Cs2CaCd2Se4 [C2/m]; r2SCAN+D3(BJ)-ATM; wavenumber of the lowest-lying optical phonon at the Brillouin zone centre (negative if imaginary): 43.76 1/cm; ε_∞ (isotropic average): 4.739; orientationally averaged refractive index in the long-wavelength limit: 2.177
trigonal C2 La1 N1 Y2 [No. 164], +2% biaxial strain in the (0001) plane; GGA-PBEsol; DOS within ~0.2 eV of E_F: 1.123 states/eV per atom; energy difference ΔE with respect to the unstrained lattice: 9.463 meV atom⁻¹; mean in-plane stress (negative in compression): 4.372 GPa